Computed values

DFT (r2SCAN) predicts that Ga3N2 (P-4m2, tetragonal) (spin-unpolarized) has a ΔHf of -0.49 eV atom⁻¹. r2SCAN+rVV10 gives TiP3N6 (P-62c, hexagonal) a ΔHf of -0.49 eV atom⁻¹. DFT (r2SCAN) predicts that GaPtSi2 (P-3m1, trigonal) has a ΔHf of -0.29 eV atom⁻¹. r2SCAN+U gives Ni3TiO5 (P-1) a ΔHf of -1.90 eV atom⁻¹.